Simulation summary

At the r2SCAN+D3(BJ) level, Te_Cu (site 2 of 2) in orthorhombic BaCu3O4 [Cmmm, #65] (1 in 12) (remark: doubtful: the moment doesn't fit the electron count, so bands are partly filled on this k-mesh) shows a total spin magnetic moment of the cell of 4.129 Bohr magnetons and a largest local magnetic moment (spin contribution) of 0.581 Bohr magnetons.